Computed values

Formula	Space group	Method	Remark	Result
rhombohedral SnHfS₂	R3̄m	r2SCAN	-	resistivity × MFP, worst axis 24.6 ×10⁻¹⁶ Ω m²
orthorhombic Bi₂InBa₂	Cmc2₁	r2SCAN+rVV10	-	minimum indium–bismuth bond distance d_min 3.02 angstrom; minimum barium–bismuth bond distance d_min 3.52 angstrom
hexagonal CeH₃S₃O₁₂	P6₃	r2SCAN+U	-	saturation magnetic polarisation J_s 0.051 T
rhombohedral Pt₄B	R3̄m	r2SCAN	-	mean Pt Bader volume 16.3 Å³; mean B Bader volume 5.6 Å³
monoclinic Tm₂ErTl₃Te₆	C2/m	r2SCAN+rVV10	-	volume per atom 33.3 Å³ per atom
monoclinic ordered GeSe₀.₂S₀.₈	C2/m	r2SCAN	-	Pugh's ductility index (B/G) 1.15; longitudinal acoustic velocity 4.98 km/s; sound velocity v_T (shear mode) 3.16 km/s; average speed of sound 3.47 km/s; Debye temperature (Θ_D) 380 K; κ_ph,min 0.85 W m-1 K-1
tetragonal ordered Ba₀.₂₅Sr₀.₇₅In	P4/mmm	r2SCAN	-	mean Ba Bader volume 30.7 Å³; mean Sr Bader volume 22.2 Å³; mean In Bader volume 45.3 Å³
orthorhombic KAsH₂	Pmmn	r2SCAN	-	enthalpy of formation -0.29 eV atom⁻¹
tetragonal SnAu₂Dy₂	P4₂/mnm	r2SCAN	-	reflectance at 450 nm 57 %; reflectance at 550 nm 61 %; reflectance at 633 nm 60 %; reflectance at 650 nm 59 %
hexagonal Sn₂Al₃CuY₃	P6̄2m	r2SCAN	-	plasma frequency 3.64 eV; square root of the mean-square Fermi velocity 5.49 ×10⁵ m/s; ρλ 21.1 ×10⁻¹⁶ Ω m²; lowest Drude plasma frequency 3.26 eV; max. plasma freq. 3.81 eV; product of resistivity and electron mean free path along the most favourable axis 19.2 ×10⁻¹⁶ Ω m²
monoclinic Co₂BiBP₂O₁₀	P2₁/m	r2SCAN+U	-	dE_g/dP -0.5 meV/GPa; calculated slope of E_g versus the natural logarithm of volume 0.06 eV; calculated derivative of the smallest direct gap with respect to ln V 0.06 eV; relative change in magnetic moment per unit volumetric strain, (dM/M)/(dV/V) 0.01; bulk modulus 116 GPa
tetragonal Ni₁₂Fe₃Ge	P4/mmm	r2SCAN	-	orbital-resolved DOS at E_F for Fe 3d (eV⁻¹ per Fe atom) 0.20; orbital-resolved DOS at E_F for Ni 3d (eV⁻¹ per Ni atom) 0.63; orbital-resolved DOS at E_F for Ge 4s (eV⁻¹ per Ge atom) 0.036; orbital-resolved DOS at E_F for Ge 4p (eV⁻¹ per Ge atom) 0.22
rhombohedral AgLi₂SbBr₆	R3	r2SCAN+rVV10	-	mean Li Bader volume 3.9 Å³; mean Ag Bader volume 20.4 Å³; mean Sb Bader volume 20.7 Å³; mean Br Bader volume 35.6 Å³
KAuUSe3	Cmcm	r2SCAN+rVV10	-	N_V (300 K) 1.3e+20 cm⁻³; ΔE to next VB (same spin) 0.00 eV; magnitude of the VBM offset between spin channels 0.46 eV
Ni6AlB3	Cmc21	r2SCAN	-	mean ε2 over 800–2500 nm (interband only, no Drude term) 35
monoclinic PrB₃O₆	C2/c	HSE06	4f levels left out	calculated energy gap 7.33 eV
Ba3GaS4Cl	Pnma	r2SCAN+rVV10	-	electric field gradient V_zz at Ga -2.72 ×10²¹ V/m²; quadrupole asymmetry parameter for gallium 0.33; Ga NQCC (absolute value) 11.3 MHz; frequency of the uppermost Ga NQR line 5.73 MHz; electric field gradient V_zz at Cl 2.18 ×10²¹ V/m²; quadrupole asymmetry parameter for chlorine 0.94
monoclinic Al₂W₃Si₄	C2	r2SCAN	-	single-crystal elastic constant C11 422 GPa; single-crystal elastic constant C12 96.9 GPa; single-crystal elastic constant C13 110 GPa; single-crystal elastic constant C22 399 GPa; single-crystal elastic constant C23 113 GPa; single-crystal elastic constant C33 483 GPa
NaBeB3O6	Pna21	r2SCAN+SOC	-	VB spin splitting 0.00 meV; spin-splitting energy ΔE (CB) 0.00 meV
orthorhombic AlGaAg₃	Cmcm	r2SCAN	-	optical dielectric constant (real part, 633 nm) -19; imaginary part of the dielectric constant at a wavelength of 633 nm 20
monoclinic Al₂YBa₃O₈	P2/c	r2SCAN	-	electron effective mass m_e* at 10° to [101] 1.2 m_0; electron mass parallel to the b-axis 7.5 m_0; m_e* at 24° from a 9.7 m_0
triclinic C₁₈H₁₄N₄O₂	P1̄	r2SCAN+rVV10	-	2p orbital population per C atom (occupied states) 2.7; mean energy of the filled carbon 2p states measured from the valence band edge -5.23 eV; 1s orbital population per H atom (occupied states) 0.7; mean energy of the filled hydrogen 1s states measured from the valence band edge -6.37 eV; 2p orbital population per O atom (occupied states) 4.7; mean energy of the filled oxygen 2p states measured from the valence band edge -3.43 eV
tetragonal IrTa₂Hf₂	I4/mmm	r2SCAN	-	Fermi-level density of states g(E_F) in the presence of SOC 0.92 per eV per atom; E_coh with spin-orbit coupling 7.11 eV atom⁻¹
orthorhombic Cs₂GeP₂	Ibam	r2SCAN+rVV10	-	5p orbital population per Cs atom (occupied states) 5.9; mean energy of the filled cesium 5p states measured from the valence band edge -9.42 eV; 4s orbital population per Ge atom (occupied states) 1.3; mean energy of the filled germanium 4s states measured from the valence band edge -9.35 eV; 4p orbital population per Ge atom (occupied states) 2.5; 3p orbital population per P atom (occupied states) 4.1